DFT results

We ran r²SCAN+rVV10 on r²SCAN geometries on interstitial Cu in amorphous SiOCN containing 11% H (most stable site in each amorphous cell, cell-averaged) (remark: not checked against measurements; the glass is a bond-switching model) and found that its (0/+1) charge transition level above the VBM is 2.32 eV and its (-1/0) charge transition level above the VBM is 2.52 eV.
We ran HSE06 on r²SCAN geometries on an O atom (bonded to 4 In; 3.32 Å from the defect) at an O vacancy (charge 0; the missing O was bonded to 3 In; nearest metals In at 1.9 Å, In at 2.4 Å, In at 3.1 Å, In at 3.7 Å and In at 3.8 Å) in am-In2O3 (remark: such values missed their lab check; a learned potential made the glass; the structure isn't a minimum in HSE06; it may ionize in a larger cell; includes a lasting rearrangement of the glass) and found that its ¹⁷O quadrupole coupling C_Q (eQV_zz/h) is -2.58 MHz.
When a Br_O center in alpha-quartz SiO2 is calculated with r²SCAN with HSE06 band edges (remark: a charge may not be stable; such peaks were too low in GaN; this method missed its lab check on levels), the emission maximum assuming radiative hole capture by a center of charge 0 is 2.53 eV.
We ran r²SCAN+rVV10 on ZrO2:Sr (3.12 cat%) in the monoclinic P21/c phase with compensating V_O on 1.56% of sites (epitaxial constraint: polar phase (111), biaxial strain +2%, orientation of lowest energy for this phase, 1 SQS, Zr31SrO63) (remark: not checked against measurements) and found that its energy relative to the polar orthorhombic Pca2_1 film is -6.1 meV per formula unit.
When the gas-phase dissociation Ta(OMe)2 → Ta(OMe) + OCH3 is calculated with r²SCAN-D4//ωB97X-D3(BJ) (remark: not checked against measurements; a ground state's spin is unsure), the bond dissociation energy (BDE) at 0 K is 5.54 eV.
We ran rev-vdW-DF2 on the reaction Al(Me-amd)Cl2* → Al(Me-amd)Cl* + Cl* on Al-terminated θ-CuAl2(001) (Me-amd: N,N'-dimethylacetamidinate) and found that its Al-Cl separation at the saddle point for the dissociating bond is 3.76 angstrom, its magnitude of the TS imaginary frequency with the slab atoms held fixed is 39 1/cm and its ZPVE correction to the forward barrier height is -0.02 eV.
When (2,4-dimethylpentadienyl)(ethylcyclopentadienyl)ruthenium adsorbed on amorphous Si3N4 with 4.3 NH2 and 4.3 NH per nm² (molecularly adsorbed at 0.86 per nm²) is calculated with ωB97M-V//r²SCAN+rVV10 (remark: not checked against measurements; one small patch, and a learned potential made the glass; the surface is metastable, as it has a lower form), the binding energy to the surface (negative if bound) is -1.09 eV.
When H3O⁺-assisted hydrolysis of Ga(OH)2(H2O)–PH2 (a cluster mimicking GaP) at the Ga–P bond in water (hydrolysis reaction, 4 additional explicit waters, etchant concentration 1 mol/L) is calculated with ωB97M-V/SMD//B3LYP-D4 (remark: this method missed its lab check; includes the metal's uptake of water; the metal may hold too few waters), the E_elec(RC) rel. to isolated reactants is -96.1 kJ/mol, the electronic energy of the first transition state relative to the separated reactants (H transfer) is -16.1 kJ/mol, the electronic energy of the intermediate relative to the separated reactants (with the bond whole and no new group other than water on the metal) is -57.3 kJ/mol, the TS2 electronic energy (Ga-P bond breaks, vs. free reactants) is -66.7 kJ/mol and the ΔEel(separated reactants → product complex) is -71.2 kJ/mol.
We ran r²SCAN+rVV10 on a surface Si atom (bonded to 3 Co and 3 Si, and to In of the adsorbate; level with the adsorbate-free surface's top heavy atom) beside intact adsorbed InCl3 on (111)-oriented CoSi2 with a bare surface ending in the atomic planes Si, Co, Si (surface coverage 0.91 nm⁻²) (remark: at best metastable, as a reacted form is lower) and found that its min. Si-Co bond distance is 2.22 angstrom, its longest Si–Co bond length is 2.29 angstrom, its minimum Si–Si bond length is 2.55 angstrom, its length of the longest silicon–silicon bond is 2.61 angstrom and its length of the Si-In bond to the adsorbed species is 2.80 angstrom.
We ran HSE06 on r²SCAN geometries on an O atom (neighbours In at 2.02 Å (which has 5 O), In at 2.19 Å (6 O), In at 2.20 Å (7 O); 2.93 Å from the defect) at an O vacancy (charge +2; the missing O was bonded to 1 In and 3 Zn; nearest metals Zn at 1.8 Å, Zn at 2.4 Å, Zn at 2.5 Å, Zn at 2.9 Å and In at 3.2 Å) in amorphous oxide with a metal composition of In:Ga:Zn = 5:1:6 (remark: such values missed their lab check; a learned potential made the glass) and found that its ¹⁷O quadrupole coupling C_Q (eQV_zz/h) is 5.99 MHz and its EFG tensor asymmetry is 0.57.
We ran harmonic transition-state theory on r²SCAN+rVV10//rev-vdW-DF2 on the cleavage of adsorbed SiFI2 into adsorbed SiI2 and one F adatom on the Si-terminated (021) face of TiSi2 in the C49 structure (lattice constants ordered a < c < b) (remark: the same calculation in rev-vdW-DF2 missed its lab check on barriers; the surface itself rearranges; only an estimate, as no saddle converged) and found that its 200 °C forward rate constant, log10(k/s⁻¹) is 5.1, its 300 °C forward rate constant, log10(k/s⁻¹) is 6.5 and its 400 °C forward rate constant, log10(k/s⁻¹) is 7.4.
We ran rev-vdW-DF2 on an ordered monolayer of the phosphonic acid C2H7O3P (R-PO(OH)2 → RPO3H* + ½ H2, R = ethyl) on pristine (110) facet of Mo (remark: not checked against measurements; a small difference, which magnifies errors) and found that its incremental reaction energy per added molecule (3.58 → 4.09 nm⁻², negative if exothermic) is -3.2 eV and its incremental reaction energy per added molecule (4.09 → 4.77 nm⁻², negative if exothermic) is -3.6 eV.
When interstitial H in a stack of monoclinic HfO2(010) between Mo(110) electrodes with 5.6 more O per nm² (3.3 Å into the electrode, measured from interface 1, 9.4×10¹³/cm²) is calculated with DFT-HSE06 (remark: one site in one model; not checked against measurements), the E_f at the electrode's EF (H2 molecule reference) is 0.33 eV.
We ran collision-limit rate theory on PBE0-D3(BJ)//ωB97X-D3(BJ) on the gas-phase formation of In(NH2NH)F2 and HF from InF3 and N2H4 by protonolysis (remark: the same calculation in ωB97M-V missed its lab check on rates; no saddle was found, and the real rate may be far lower; the pair may be trapped as a complex) and found that its log10 of the upper-bound bimolecular rate constant in cm³/(molecule·s) at 100 °C (high-pressure limit) is -13.0, its log10 of the upper-bound bimolecular rate constant in cm³/(molecule·s) at 200 °C (high-pressure limit) is -12.2, its log10 of the upper-bound bimolecular rate constant in cm³/(molecule·s) at 300 °C (high-pressure limit) is -11.6 and its log10 of the upper-bound bimolecular rate constant in cm³/(molecule·s) at 400 °C (high-pressure limit) is -11.2.
We ran PBE0-D3(BJ)/SMD//B3LYP-D4 on the attack of aqueous HF2⁻ on the SiGe cluster model Si(GeH3)(SiH3)(OH)-SiH3 with cleavage of the Si–Si bond (associative pathway, 3 additional explicit waters, etchant concentration 1 mol/L) (remark: this method missed its lab check; rough, as its top isn't a saddle) and found that its Gibbs free energy barrier at 25 °C (largest rise from the reactants or any preceding minimum) is 78.9 kJ/mol and its log10 of the pseudo-first-order Eyring rate constant per bond in s⁻¹ at 25 °C and 1 mol/L etchant is -1.0.
We ran r²SCAN+rVV10 on the band of the antisymmetric C-H stretch of CH3 bonded to Si (mixed with the antisymmetric C-H stretch of CH3 bonded to N; 5 modes per cell) at the reacting site after the step O-H* + SiMe2(NMe2)2 → O-SiMe2(NMe2)* + HNMe2 on OH-covered monoclinic HfO2(-111) (2.3 terminal OH nm⁻², 2.3 bridging OH nm⁻²) (cell area 1.3 nm²) (remark: the product may have lower forms) and found that its ⟨d⟩ of the stretching bonds is 1.095 angstrom, its longitudinal interatomic force constant (Cartesian IFC) of the bond is 29.9 eV/Å² and its relative weight of the specified vibration in the band is 75 %.
We ran r²SCAN molecular dynamics on one impact of a neutral 5 eV F atom on bare Ru(0001) (incident along the normal, aimed at a point 0.1 Å from the highest Ru atom, on a line that passes 0.10 Å from Ru at the top and 1.48 Å from Ru 2.0 Å below the top, slab at 0 K, depths below the host's highest atom, negative above it) (remark: the total energy wasn't well conserved; one trajectory, not a mean) and found that its ΔE_pot at 1.1 fs is -2.01 eV, its ΔE_pot at 8.3 fs is -3.43 eV, its ΔE_pot at 15 fs is -3.11 eV, its ΔE_pot at 20.7 fs is 3.74 eV, its ΔE_pot at 27.4 fs is -3.73 eV and its ΔE_pot at 36.7 fs is -1.21 eV.
We ran transition-state theory on RPBE//r²SCAN+rVV10 on the reaction AsH3(g) + Cl* → AsH2* + HCl(g) (exchange with a surface group; the two bonds swap partners) at a surface Ge atom next to Si on Cl-terminated Si(001)-(2×1) (2.36 nm² supercell) (remark: not checked against measurements) and found that its log10 of the reaction rate per free site (s⁻¹) from the gas phase at 1 Torr and 400 °C is -10.2, its log10 of the reaction rate per free site (s⁻¹) from the gas phase at 1 Torr and 600 °C is -7.2, its log10 of the reaction rate per free site (s⁻¹) from the gas phase at 1 Torr and 800 °C is -5.3 and its log10 of the reaction rate per free site (s⁻¹) from the gas phase at 1 Torr and 1000 °C is -3.9.
We ran r²SCAN+rVV10 on wurtzite AlN with Zn on 12.5% of the cation sites and compensating vacancies on 4.17% of the N sites (stress-free, one quasi-random Al42Zn6N46 cell) and found that its effective coordination number (ECN) of Al is 3.9, its mean bond distance of Al to its bonded neighbours is 1.886 angstrom, its effective coordination number (ECN) of Zn is 3.1, its mean bond distance of Zn to its bonded neighbours is 1.960 angstrom, its effective coordination number (ECN) of N is 4.0 and its mean bond distance of N to its bonded neighbours is 1.893 angstrom.
We ran optB88-vdW//r²SCAN+rVV10 on methoxo(methyl)bis(methylcyclopentadienyl)hafnium adsorbed on a full inhibitor layer of 3-hexyne (bound by hexyne → C6H9* + ½ H2; 2.7 per nm²) on clean (111) surface of copper (1.48 nm² supercell) (remark: not checked against measurements) and found that its ΔE_ads for the molecularly adsorbed state (negative = stable) is -0.91 eV.
We ran ωB97M-V without VV10//ωB97X-D3(BJ) on gaseous BaBr (name: barium monobromide) (remark: not checked against measurements) and found that its electronic contribution to the mean static polarizability is 38.7 Å3.
When CsCl-type IrAl(110) capped with a thin melt-quenched Al2O3 layer (surface cell of 101 Å², layer of 49 atoms/nm², ensemble average over 2 samples) is calculated with LAK + Boltzmann transport (remark: the same calculation in r2SCAN missed its lab check on pure metals; a learned potential made the layer; a wider cell would probably scatter more), the degree of diffuse electron scattering, 1 - p (0 when purely specular) is 0.409, the (ρ_film − ρ0)·t/2 for a thick film with two identical surfaces, averaged over current directions is 19.95 μΩ cm nm, the resistivity increase due to surface scattering times film thickness, per surface, for thick films carrying current along [001] is 10.86 μΩ cm nm and the resistivity increase due to surface scattering times film thickness, per surface, for thick films carrying current along [1-10] is 29.31 μΩ cm nm.
When a surface Rh atom (bonded to 9 Rh, and to Cl and Hf of the adsorbate; 0.1 Å above the adsorbate-free surface's top heavy atom; one of 2 alike) beside intact adsorbed HfCl4 on bare Rh(111) (coverage 1.01 per nm²) is calculated with RPBE ΔSCF on r²SCAN+rVV10 geometries (remark: its lab check passed, but had no case like this), the binding energy of the Rh 3d5/2 photoemission line (zero at the Fermi level, calibrated using one measured line) is 306.94 eV and the XPS chemical shift of Rh 3d5/2 from the substrate component is -0.28 eV.
When an O vacancy with added 2 F near the interface of amorphous SiO2 on amorphous InGaZnO4 (model 2) (in the amorphous InGaZnO4, 0.5 Å away from interface 1) is calculated with HISS (remark: one site in one model; shallow levels aren't counted), the charge state stable throughout the band gap of amorphous InGaZnO4 is 0.00 e.
When H_i-N_i in wurtzite AlN (charge +1, spin 1/2, about C1 symmetry, nucleus: Al with 4 N at 1.84 to 1.93 Å, 2.73 Å from the atom with the most spin) is calculated with DFT-HSE06 (remark: the isotropic part lacks core polarization), the smallest-magnitude principal component of A(²⁷Al) is 28.5 MHz, the aluminum-27 A-tensor principal value ranked second by magnitude is 28.6 MHz and the largest-magnitude principal value of the ²⁷Al hyperfine tensor is 46.0 MHz.
We ran transition-state theory with Eckart tunneling on r²SCAN-D4//ωB97X-D3(BJ) on the gas-phase reaction MoCl5 + C6H5OH → Mo(OC6H5)Cl4 + HCl (second reactant: a molecular model of a phenolic hydroxyl; surface modeled: an oxidised carbon mask, or a resist) (remark: not checked against measurements) and found that its base-10 logarithm of the limiting high-pressure rate constant k∞ in cm³ molecule⁻¹ s⁻¹ at 100 °C is -15.4, its base-10 logarithm of the limiting high-pressure rate constant k∞ in cm³ molecule⁻¹ s⁻¹ at 200 °C is -15.5, its base-10 logarithm of the limiting high-pressure rate constant k∞ in cm³ molecule⁻¹ s⁻¹ at 300 °C is -15.5 and its base-10 logarithm of the limiting high-pressure rate constant k∞ in cm³ molecule⁻¹ s⁻¹ at 400 °C is -15.5.
When the initial uptake of Mo(C6H6)2 after the inhibitor bis(dimethylamino)dimethylsilane (100 Pa; a layer with a one-molecule gap in each cell wherever it stays) on bare TiN(100) vs. amorphous Al2O3 (7.2 OH nm⁻²) (precursor partial pressure 10 Pa) is calculated with transition-state theory on r²SCAN+rVV10 (no better than guessing on published processes) (remark: this method missed its lab check on sticking probabilities; first steps on ideal surfaces, not a film's selectivity; one patch of a glass that a learned potential made; the slab has a lower form; this approach missed its lab check on selectivity; uptake on TiN(100) is rough), the log₁₀ of the uptake-rate ratio of TiN(100) to Al2O3 at 150 °C is 10.6.
We ran DFT-r2SCAN on the V_Al–H complex in cubic IrAl (Pm-3m) (H coordinated by 2 Ir) (remark: the real crystal is probably full of vacancies, unlike this ideal one) and found that its partial charge on hydrogen from Bader analysis is -0.07 e and its volume of the H atom's Bader basin is 3.6 Å3.
When scandium on Al sites in the Al3Sc(111) / Ti-terminated TiN(111) coincidence interface (0.87 nm² per antisite atom, 1:4 surface unit cells, rotation angle 0°, misfit strains of -3.4% and -3.4% taken up by TiN) is calculated with DFT-r2SCAN (remark: not checked against measurements; an idealized interface, with no sites tried inside the TiN), the segregation energy at the most stable site, relative to a substitutional site in bulk Al3Sc (negative = favorable segregation) is -0.11 eV.
We ran transition-state theory on HSE06-D3(BJ)//r²SCAN+rVV10 with a CCSD(T) cluster correction on the etch step (*Ge)(*GeH)2GeH + HF(g) + H2O(g) → (*Ge)(*GeH)2GeF + H2(g) + H2O(g) (HF replacing H, with H2O as the proton's relay) on Ge(110) with a monolayer of H (one on each outermost Ge atom) (1.36 nm² surface cell) (remark: r2SCAN+rVV10 missed its lab check on barriers) and found that its log10 of the elementary-step rate constant in s⁻¹ from the adsorbed state at T = 25 °C is -21.2, its log10 of the elementary-step rate constant in s⁻¹ from the adsorbed state at T = 250 °C is -7.5 and its log10 of the elementary-step rate constant in s⁻¹ from the adsorbed state at T = 600 °C is -0.2.
We ran DFT (LDA) on Ca-doped wurtzite Al0.75Sc0.25N with 6.25% cation substitution and compensating N vacancies on 2.08% of N sites (single-domain, fully relaxed Al33Sc12Ca3N47 supercell, one special quasi-random structure) (remark: not checked against measurements) and found that its piezoelectric stress constant e33 is 2.69 C/m², its piezoelectric stress constant e31 is -0.72 C/m², its piezoelectric stress constant e15 is -0.37 C/m² and its effective thin-film piezoelectric coefficient e31,f is -2.35 C/m².
We ran optB88-vdW//rev-vdW-DF2 on the reaction ScHCp2* → ScCp2* + H* on Al/Sc-terminated Al3Sc(111) (remark: the same calculation in rev-vdW-DF2 missed its lab check) and found that its ETS − EIS, with the adsorbed reactant as initial state is 0.19 eV.